Calculated properties

| crystal | space group | system | functional | remark | result |
|---|---|---|---|---|---|
| indium monobismuthide | Immm | -1% strain applied along the [100] axis | GGA-PBEsol | doubtful | E_strain 0.880 meV atom⁻¹ |
| CeHf3Si4 | Pm | -1% strain applied along the [100] axis | r²SCAN | - | E_strain 1.344 meV atom⁻¹; σ_uniaxial (tensile > 0) -2.273 GPa |
| ordered SnS0.5Se0.5 | P4/mmm | -0.8% strain applied along the [100] axis | WC | - | E_strain 0.345 meV atom⁻¹; σ_uniaxial (tensile > 0) -0.487 GPa |
| NbWCo4 | P-6m2 | +2.4% shear strain between [0001] and [1-100] | SevenNet-l3i5 (machine-learned potential) | - | E_strain 1.265 meV atom⁻¹; τ 1.372 GPa |
| Y2ScInN4 | R3m | -4.5% biaxial strain in the (0001) plane | PET-OMat-S (machine-learned potential) | - | E_strain 68.83 meV atom⁻¹; average of the two in-plane principal stresses (tension taken as positive) -19.52 GPa |
| Ir2NbO8Ru | Cmm2 | under biaxial strain of +1% in the (001) plane, other dimensions fixed | SevenNet-l3i5 (machine-learned potential) | - | E_strain 2.975 meV atom⁻¹; average of the two in-plane principal stresses (tension taken as positive) 4.146 GPa |
| Ba2Cu3O7Y | Pmmm | under biaxial strain of -4.5% in the (010) plane, other dimensions fixed | SevenNet-0 (machine-learned potential) | - | E_strain 47.01 meV atom⁻¹; average of the two in-plane principal stresses (tension taken as positive) -14.04 GPa |
| ordered Sc0.5Ga0.5N | R-3m | +1% equibiaxial strain in (10-10) | optB88-vdW | - | E_strain 2.252 meV atom⁻¹; average of the two in-plane principal stresses (tension taken as positive) 3.262 GPa |
| BC2N | P222_1 | +1% strain applied along the [001] axis | DFT-LDA | - | E_strain 1.332 meV atom⁻¹; σ_uniaxial (tensile > 0) 8.686 GPa |
| BaCl2 | Pnma | -1.2% biaxial strain in the (001) plane | PET-OMAD-S+D3(BJ) (machine-learned potential) | - | E_strain 1.389 meV atom⁻¹; average of the two in-plane principal stresses (tension taken as positive) -0.690 GPa |
| silicon(IV) oxide | P6_222 | +1.5% equibiaxial strain in (10-10) | GGA-PBEsol | - | E_strain 3.783 meV atom⁻¹; average of the two in-plane principal stresses (tension taken as positive) 3.083 GPa |
| tetragonal strontium tin oxide | I4/mcm | +3% equibiaxial strain in (100) | GGA-PBEsol | doubtful: two programs disagree under PBEsol | E_strain 19.17 meV atom⁻¹ |
| ordered W0.5Mo0.5O3 | P2_1 | +1% equibiaxial strain in (001) | GGA-PBE | - | E_strain 0.904 meV atom⁻¹; average of the two in-plane principal stresses (tension taken as positive) 1.060 GPa |
| antiperovskite InNSm3 | - | -0.75% strain applied along the [001] axis | PET-OMat-S (machine-learned potential) | - | E_strain 0.611 meV atom⁻¹; σ_uniaxial (tensile > 0) -1.094 GPa |
| ordered Sn0.4Si0.6 | C2/m | +2.4% [001]/[010] shear strain | PET-MAD-S 1.6 (machine-learned potential) | - | E_strain 1.888 meV atom⁻¹; τ 1.032 GPa |
| ordered CdS0.2Te0.8 | R3m | -0.8% strain applied along the [11-20] axis | PET-OMat-S (machine-learned potential) | - | E_strain 0.274 meV atom⁻¹; σ_uniaxial (tensile > 0) -0.314 GPa |